| Crystal | System | Method | Remark | Fermi-level-independent charge state in the band gap of amorphous Si3N4 [e] |
|---|---|---|---|---|
| an O vacancy near the interface of SiO2 on Si3N4 | 0.4 Å into the amorphous Si3N4 from interface 2, at a site bonded to 2 Si | r2SCAN | one site in one model; shallow levels aren't counted | 0.00 |